Computed values

vacancy-compensated Gd-doped Pca2₁ ZrO2, Gd on 6.25% of cation sites and vacancies on 1.56% of O sites, (001)-oriented film, ε = -2% (biaxial), one Zr30Gd2O63 special quasirandom structure, monodomain, x1 along the long cell axis, x3 along P referenced to fluorite by r2SCAN+rVV10 (remark: not checked against measurements; functionals disagree widely) -> d33,f (clamped film, out-of-plane) -0.45 pm/V
vacancy-compensated Sr-doped Pca2₁ Hf0.5Zr0.5O2, Sr on 6.25% of cation sites and vacancies on 3.12% of O sites, (111)-oriented film, ε = +2% (biaxial), one Hf15Zr15Sr2O62 special quasirandom structure, monodomain, x1 along the long cell axis, x3 along P referenced to fluorite by r2SCAN+rVV10 (remark: not checked against measurements) -> d33,f (clamped film, out-of-plane) 1.23 pm/V
Ce-doped polar orthorhombic Hf0.5Zr0.5O2 (Pca2₁) with Ce on 12.5% of cation sites, (001)-oriented film, ε = -2% (biaxial), one Hf14Zr14Ce4O64 special quasirandom structure, monodomain, x1 along the long cell axis, x3 along P referenced to fluorite by r2SCAN+rVV10 (remark: not checked against measurements) -> d33,f (clamped film, out-of-plane) -2.38 pm/V
orthorhombic Pca2₁ ZrO2, (011)-oriented film, ε = -1% (biaxial), monodomain, x1 along the long cell axis, x3 along P referenced to fluorite by r2SCAN+rVV10 (remark: not checked against measurements) -> d33,f (clamped film, out-of-plane) -1.70 pm/V
vacancy-compensated Ca-doped Pca2₁ ZrO2, Ca on 3.12% of cation sites and vacancies on 1.56% of O sites, (111)-oriented film, ε = +2% (biaxial), one Zr31CaO63 special quasirandom structure, monodomain, x1 along the long cell axis, x3 along P referenced to fluorite by LDA (remark: not checked against measurements) -> d33,f (clamped film, out-of-plane) 4.50 pm/V
w-ZnO:Cd with Cd at 25% of cation sites, (0001) monodomain film, in-plane biaxial strain -1%, a single quasi-random Zn36Cd12O48 configuration by r²SCAN (remark: the same calculation in r2SCAN+rVV10 missed its lab check) -> d33,f (clamped film, out-of-plane) 6.17 pm/V
w-AlN:In with In at 8.33% of cation sites, (0001) monodomain film, in-plane biaxial strain -3%, a single quasi-random Al44In4N48 configuration by GGA-PBEsol (remark: the same calculation in r2SCAN+rVV10 missed its lab check) -> d33,f (clamped film, out-of-plane) 2.36 pm/V
w-AlN:Sc with Sc at 41.7% of cation sites, (0001) monodomain film, in-plane biaxial strain +3%, a single quasi-random Al28Sc20N48 configuration by GGA-PBEsol (remark: not checked against measurements; functionals disagree widely) -> d33,f (clamped film, out-of-plane) 154.36 pm/V
vacancy-compensated Ca-doped Pca2₁ Hf0.5Zr0.5O2, Ca on 3.12% of cation sites and vacancies on 1.56% of O sites, (001)-oriented film, ε = -2% (biaxial), one Zr16Hf15CaO63 special quasirandom structure, monodomain, x1 along the long cell axis, x3 along P referenced to fluorite by r²SCAN (remark: not checked against measurements; functionals disagree widely) -> d33,f (clamped film, out-of-plane) -1.40 pm/V
vacancy-compensated Mg-doped Pca2₁ Hf0.5Zr0.5O2, Mg on 3.12% of cation sites and vacancies on 1.56% of O sites, (001)-oriented film, ε = -1% (biaxial), one Zr16Hf15MgO63 special quasirandom structure, monodomain, x1 along the long cell axis, x3 along P referenced to fluorite by GGA-PBEsol (remark: not checked against measurements) -> d33,f (clamped film, out-of-plane) -2.42 pm/V
Si-doped polar orthorhombic HfO2 (Pca2₁) with Si on 6.25% of cation sites, (001)-oriented film, ε = -2% (biaxial), one Hf30Si2O64 special quasirandom structure, monodomain, x1 along the long cell axis, x3 along P referenced to fluorite by GGA-PBEsol (remark: not checked against measurements) -> d33,f (clamped film, out-of-plane) -2.36 pm/V
vacancy-compensated Ba-doped Pca2₁ HfO2, Ba on 3.12% of cation sites and vacancies on 1.56% of O sites, (111)-oriented film, ε = -2% (biaxial), one Hf31BaO63 special quasirandom structure, monodomain, x1 along the long cell axis, x3 along P referenced to fluorite by LDA (remark: not checked against measurements) -> d33,f (clamped film, out-of-plane) -2.95 pm/V
w-AlN:B with B at 8.33% of cation sites, (0001) monodomain film, in-plane biaxial strain +3%, a single quasi-random Al44B4N48 configuration by LDA (remark: the same calculation in r2SCAN+rVV10 missed its lab check) -> d33,f (clamped film, out-of-plane) 8.11 pm/V
polar orthorhombic (Pca21) ZrO2 with Al on 12.5% of the cation sites, Si on 6.25% of the cation sites and compensating vacancies on 3.12% of the O sites, stress-free, one quasi-random Zr26Al4Si2O62 cell, single domain, axis 1 the long one and 3 along the polarization as counted from fluorite by GGA-PBEsol (remark: not checked against measurements; the polar phase is strongly distorted) -> d33,f piezo coefficient of a clamped thin film (c-axis direction) -4.56 pm/V
Ga,Sc-codoped polar orthorhombic (Pca2_1) ZrO2 with Ga on 6.25% and Sc on 6.25% of the cation sites and compensating vacancies on 3.12% of the O sites, σ = 0, Zr28Ga2Sc2O62 SQS (one configuration), monodomain, direction 1 = longest axis, direction 3 = +P defined from the fluorite structure by GGA-PBEsol (remark: not checked against measurements; the polar phase is strongly distorted; functionals disagree widely) -> d33,f piezo coefficient of a clamped thin film (c-axis direction) -6.93 pm/V
vacancy-compensated La-doped Pca2₁ Hf0.5Zr0.5O2, La on 6.25% of cation sites and vacancies on 1.56% of O sites, (111)-oriented film, ε = 0% (biaxial), one Hf15Zr15La2O63 special quasirandom structure, monodomain, x1 along the long cell axis, x3 along P referenced to fluorite by r²SCAN (remark: not checked against measurements) -> d33,f (clamped film, out-of-plane) -3.89 pm/V